First-principles data

Q: What does HSE06 give for S at a substitutional site paired with Al at a substitutional site in diamond-cubic germanium (in its lowest form at each charge) (remark: a charge isn't stable at this strain)?
A: The strain-induced change in formation energy of the defect in charge state -1 with the Fermi level at the valence band maximum, most favourable orientation, (001) biaxial strain of +2% is -268 meV.

Q: What does HSE06 give for C on B's site next to Mg on B's site in BN (F-43m) (in its lowest form at each charge) (remark: a charge isn't stable at this strain; not checked against measurements)?
A: The strain-induced change in formation energy of the defect in charge state +1 with the Fermi level at the valence band maximum, most favourable orientation, (001) biaxial strain of +2% is -584 meV.